Calculated properties

Zr on W's site beside a vacancy of S in free-standing monolayer 2H-WS2 was studied in r2SCAN+rVV10 (remark: not checked against measurements), where its complex binding energy (isolated defects minus complex) for neutral pair from neutral constituents equals 0.21 eV.
Within ωB97M-V//ωB97X-D3(BJ), the Cl⁻ + RuF2⁺ ion-pair channel of gas-phase RuF2Cl under electron impact (remark: not checked against measurements) is found to have a reaction threshold energy from thermochemistry at 0 K of 9.13 eV.
Within r2SCAN+rVV10, a C atom (in C9H24N3Zr; bonded to 3 H and N; C-N 1.44 Å; one of 2 alike) of reacted Zr(NEtMe)4 (split into C9H24N3Zr (on O and Si) and C3H8N (on Si)) on dried a-SiO2 slab with a free OH coverage of 1.4 nm⁻² and strained Si exposed at the surface (coverage 0.69 × 10¹⁴ cm⁻²) (remark: one small patch, and a learned potential made the glass; the surface is metastable, as it has a lower form; other products may be lower) is found to have a shortest C–H bond of 1.09 Å, a largest bonded C–H distance of 1.10 Å and a vertical distance above the highest heavy atom of the adsorbate-free surface of 3.1 Å.
the reaction BHOC(CF3)(CHC(CF3)(O))* → hfac* + BH* on Ir(111) (hfac: hexafluoroacetylacetonate) was studied in harmonic transition-state theory on r2SCAN+rVV10//rev-vdW-DF2 (remark: the same calculation in rev-vdW-DF2 missed its lab check on barriers), where its log10 k_fwd (s⁻¹) at 200 °C equals 3.8, its log10 k_fwd (s⁻¹) at 300 °C equals 5.3, its log10 k_fwd (s⁻¹) at 400 °C equals 6.4 and its log10 of the reverse rate coefficient in s⁻¹ per surface site at 300 °C, for unit coverages of the reacting species equals 4.8.
Within ωB97X-D3(BJ), gaseous HfS⁻ (doublet, anion of: hafnium monosulfide) is found to have a ZPE of 0.029 eV and a harmonic frequency of 468 1/cm.
Within DFT (r2SCAN), Σ3 [1-10]((331)/(5 5 11)) asymmetric tilt GB of fcc Al (remark: not checked against measurements) is found to have a work of decohesion to relaxed, pristine free surfaces of 1.90 J/m² and a work of cohesion of the perfect crystal across the grain-boundary planes of 2.18 J/m².
Bis(dimethylamino)dimethylsilane adsorbed on amorphous Al2O3 with 7.2 OH per nm² (1.11 nm² cell) was studied in optB88-vdW//r2SCAN+rVV10 (remark: not checked against measurements; one patch of a glass that a learned potential made; the slab has a lower form), where its non-dissociative adsorption energy (negative if bound) equals -1.57 eV.
gaseous MoF5(NCO) (name: pentafluoro(isocyanato)molybdenum) was studied in B2GP-PLYP-D3(BJ)//ωB97X-D3(BJ) (remark: not checked against measurements), where its IE_v equals 12.42 eV, its AIE equals 11.35 eV and its vertical electron affinity equals 3.53 eV.
Within ωB97M-V/SMD//B3LYP-D4, the aqueous cleavage of the Si-N bond of Si(NH2)3-NH2 (a cluster model of silicon nitride) by water (helped by ethylenediamine) (3 further explicit waters, etchant at 1 mol/L, associative path) (remark: this method missed its lab check; the change with temperature is unreliable; ωB97M-V's Si-N barriers are far below those from measured etch rates) is found to have an activation free energy at 80 °C (largest rise from the reactants or any earlier minimum) of 73.1 kJ/mol and a per-bond log10 TST rate (rate in s⁻¹) for 1 M etchant at T = 80 °C of 2.1.
the MoSi2(112) surface reaction SiF4* → SiF3* + F* (tetragonal structure, Si-terminated slab, 14.5 at./nm² of preadsorbed F) (surface cell area 1.24 nm²) was studied in rev-vdW-DF2 (remark: not checked against measurements; the surface itself rearranges; the layer rearranges into a lower form than its reference; the layer rearranges into a higher form than its reference, and a lower one may exist; an adsorbed state may be short-lived; the layer has a lower arrangement that the search missed; may include a further rebuilding of the surface), where its reaction energy for separately adsorbed reactants and products equals 1.10 eV.
Within ωB97X-D3(BJ), an intermediate of the gas-phase ligand exchange Ir(acac)(CO)2 + BH3 → IrH(CO)2 + BH2OC(CH3)(CHC(CH3)(O)) (singlet, with both the old and the new bonds; acac: acetylacetonate) is found to have an Ir-O bond length (bond that breaks during the reaction) of 2.07 Å, an Ir-O Mayer bond order (bond broken by the reaction) of 0.35, a B-H bond length (bond that breaks during the reaction) of 1.29 Å, a B-H Mayer bond order (bond broken by the reaction) of 0.71, an Ir–H separation for the bond created by the reaction of 1.90 Å and a bond order (Mayer) of the Ir–H bond formed on going from reactants to products of 0.27.
antipolar orthorhombic Pbca Hf0.5Zr0.5O2 with a cadmium cation fraction of 9.38% and a compensating oxygen-vacancy concentration of 4.69% of O sites (zero external stress, random alloy modelled by one Zr15Hf14Cd3O61 SQS) was studied in r2SCAN+rVV10 (remark: not checked against measurements; the polar phase is strongly distorted; a more distorted form of the stress-free polar phase is lower), where its total energy difference with respect to the polar Pca2_1 polymorph equals -27.8 meV per formula unit.
Within ωB97M-V/SMD//B3LYP-D4, the fifth intermediate in the aqueous cleavage of the Si-N bond of Si(NH2)2F-NHSiH3 (a cluster model of silicon nitride) by H3PO4 (1 further explicit water, etchant at 1 mol/L, associative path; at this point: adduct) is found to have a Wiberg bond order between the central Si and the leaving N of 0.45, an IAO partial charge of the central Si of 1.82 e and an intrinsic atomic orbital (IAO) charge of the departing nitrogen of -0.92 e.
Substitutional Ta on the Ga site in wurtzite GaN (P63mc) (minimum-energy configuration at every charge state) was studied in DD-r2SCAN (remark: not checked against measurements), where its defect relaxation volume in charge state +1 at EF = E_VBM equals 6.1 Å3, its relaxation volume for q = +1, EF at the CBM equals 12.1 Å3, its sensitivity of the defect formation energy to biaxial tensile strain in the (001) plane, charge state +1, electron chemical potential at the VBM equals -195 meV/%, its strain derivative of the defect formation energy for uniaxial stress along [100] (tensile strain positive), charge state +1, EF at the VBM, minimum over defect orientations equals -88 meV/% and its strain coefficient of the formation energy (tension positive) for uniaxial loading along [100] with free lateral relaxation, most positive over orientations, charge +1, Fermi level at EV equals -54 meV/%.
gaseous Nb(NEt2) (name: (diethylamido)niobium) was studied in PBE0-D3(BJ)//ωB97X-D3(BJ) (remark: the triplet is spin-contaminated, so the true gap may differ much), where its electronic energy difference (triplet minus quintet) equals 0.59 eV.
A surface O atom (bonded to Hf, and to Hf of the adsorbate; accepting an H bond from O; level with the adsorbate-free surface's top heavy atom) beside the adsorbed product of the step O-H* + HfCp2Me2 → O-Hf(C5H5)2Me* + CH4 on hydroxylated monoclinic HfO2(-111) surface (2.3 terminal OH/nm², 2.3 bridging OH/nm²) (coverage 0.76 × 10¹⁴ cm⁻²) was studied in HSE06 ΔSCF on r2SCAN+rVV10 geometries (remark: its lab check passed, but had no case like this; the product may have lower forms), where its BE(O 1s) relative to E_vac of the surface prior to adsorption (single-line experimental calibration) equals 534.53 eV and its XPS chemical shift of O 1s from the substrate component equals -0.67 eV.
gaseous RuH2Cl (name: chlorodihydridoruthenium) was studied in binary-encounter-Bethe (BEB) theory on Hartree-Fock orbitals with an ωB97M-V threshold (remark: not checked against measurements; Hartree-Fock's electronic state may differ from DFT's; a species has a lower, rearranged form), where its peak total electron-impact ionisation cross-section equals 9.49 Å² and its electron kinetic energy at the ionisation cross-section peak (E_peak) equals 72 eV.
the reaction CHCHCHCHCC* → CCHCHCHCC* + H* on Cu(111) was studied in r2SCAN+rVV10//rev-vdW-DF2 (remark: not checked against measurements), where its reaction energy for separately adsorbed reactants and products equals 0.08 eV.
Within hybrid DFT (HSE06), substitutional Zn on the Si site in β-Si3N4 (charge -1, spin 1/2, about Cs symmetry, nucleus: Si with 4 N at 1.73 to 1.74 Å, 3.33 Å from the atom with the most spin, mean of 2 alike) (remark: the isotropic part lacks core polarization) is found to have a ²⁹Si A-tensor principal component of least magnitude of 2.01 MHz, a ²⁹Si principal hyperfine coupling constant (intermediate in magnitude) of 3.40 MHz and a silicon-29 hyperfine interaction along the principal axis of strongest coupling of 3.50 MHz.
the splitting of surface-bound CH2NH2 into surface-bound CH2 and NH2 on the nitrogen-terminated (10-11) face of the epsilon phase of TaN was studied in harmonic transition-state theory on optB88-vdW//rev-vdW-DF2 (remark: the same calculation in rev-vdW-DF2 missed its lab check on barriers), where its log10 k_fwd (s⁻¹) at 200 °C equals 4.3, its log10 k_fwd (s⁻¹) at 300 °C equals 5.9, its log10 k_fwd (s⁻¹) at 400 °C equals 7.1 and its log10 of the reverse rate coefficient in s⁻¹ per surface site at 300 °C, for unit coverages of the reacting species equals -7.5.
Within DFT (LDA), a bilayer of α-In2Se3 (fourfold side down) sliding from AbBcA BaAcB to AbBcA CbBaC stacking (sites lettered from the bottom, anions in capitals) (remark: not checked against measurements; a layer's own planes slip at some shifts, so it may keep its form only by symmetry) is found to have a lattice constant (fixed at the monolayer value) of 3.982 Å.
the gas-phase reaction InH3(OH2) → InH3 + H2O was studied in a collision-limit estimate on r2SCAN-D4//PBE0-D3(BJ) (remark: not checked against measurements), where its log10 k∞ (s⁻¹), upper bound, 200 °C equals 10.1, its log10 k∞ (s⁻¹), upper bound, 300 °C equals 11.0 and its log10 k∞ (s⁻¹), upper bound, 400 °C equals 11.6.
Within hybrid DFT (HSE06), a complex of substitutional F on the O site and substitutional Mg on the Ti site in anatase TiO2 (minimum-energy configuration at every charge state) (remark: an unsure charge correction; not checked against measurements) is found to have a formation energy change ΔE_form at the VBM for defect charge -1 and a +1.5% hydrostatic change in cell volume of -84 meV, an E_form(ε_biax = +2%) − E_form(ε_biax = 0), (001) plane, q = -1, EF = EV of -287 meV and a ΔE_form (+1% strain, uniaxial stress ∥ [100], q = -1, EF at VBM, most stable orientation) of -73 meV.
Within ωB97M-V without VV10//ωB97X-D3(BJ), gaseous GaBr (name: gallium monobromide) (remark: not checked against measurements) is found to have an average static electronic dipole polarizability of 8.48 Å3.
Within ωB97M-V/C-PCM//B3LYP-D4, the aqueous cleavage of the Ge-H bond of Ge(GeH3)2(SiH3)-H (a cluster model of SiGe) by OH⁻ (3 further explicit waters, etchant at 1 mol/L, direct path with no adduct) (remark: this method missed its lab check; no saddle was found, so a constrained structure stands in for it) is found to have a ΔG‡ of the first step (concerted Ge–O formation and Ge–H cleavage) measured from the separated reactants at 25 °C of 125.6 kJ/mol.
Within HSE06 on r2SCAN+rVV10 geometries, R3c LiNbO3 with a 180° domain wall on (10-10) (ferroelectric X wall, ε1 = ε2 = -3% (axis 3 polar)) (remark: not checked against measurements) is found to have a calculated bandgap (of a single domain, on the supercell's k-mesh) of 5.04 eV, a calculated bandgap (with the walls, on the supercell's k-mesh) of 4.27 eV, a valence-band edge shift with respect to the single domain of 0.18 eV and a conduction band offset relative to a single domain of -0.59 eV.
Within rev-vdW-DF2, Ru(PF3)2 adsorbed on Al-terminated RuAl(100) (remark: this method missed its lab check) is found to have an energy of formation from Ru(s), HF(g), PH3(g) and H2(g) of -5.46 eV.
Within scalar-relativistic PBE0, an isolated pair of neutral Li and B atoms (lowest electronic state found, head-on collision, by centre-of-mass energy) (remark: not checked against measurements) is found to have a distance of closest approach at 1 eV of 1.395 Å, a distance of closest approach at 3 eV of 1.230 Å, a distance of closest approach at 10 eV of 0.933 Å, a distance of closest approach at 30 eV of 0.637 Å, a distance of closest approach at 100 eV of 0.412 Å and a distance of closest approach at 300 eV of 0.2527 Å.
Within PW6B95-D3(BJ)//ωB97X-D3(BJ), the reactant-side complex along the gas-phase abstraction path from ZnCl2 + SiCl3 to ZnCl + SiCl4 (doublet spin state) (remark: not checked against measurements) is found to have an enthalpy at 298 K with respect to the infinitely separated reactants of -24.8 kJ/mol.
An O atom (bonded to 1 Ga and 2 Zn; 3.48 Å from the defect) at interstitial H (charge -1; as a hydroxyl; nearest metals Ga at 2.4 Å, Zn at 2.5 Å, Ga at 2.5 Å, Zn at 2.7 Å and Zn at 2.8 Å) in amorphous InGaZnO4 generated with a cooling rate of 3 K/ps was studied in HSE06 on r2SCAN geometries (remark: such values missed their lab check; a learned potential made the glass; it may ionize in a larger cell; metals trap two of the electrons, and in HSE06 such forms are almost never as stable as charge +1; includes a lasting rearrangement of the glass), where its ¹⁷O C_Q equals 4.13 MHz.
Within RPBE//rev-vdW-DF2, AlBrCl* -> AlCl* + Br* on γ-TiAl(110) with Al termination is found to have an activation energy from the adsorbed reactant of 0.27 eV.
Within DFT (r2SCAN), O at the coincidence interface of Cu(111) with Ta-terminated WC-type TaN(0001) (one solute atom per 0.66 nm², matched at 4:3 surface cells, rotated by 30°, TaN strained by -0.6% and -0.6%) (remark: not checked against measurements; an idealized interface, with no sites tried inside the TaN; the host has moments that may be an artifact; the conductor would break within itself first) is found to have a ΔEFS of an interstitial solute, bulk Cu site to TaN fracture surface (negative if bound) of -5.72 eV.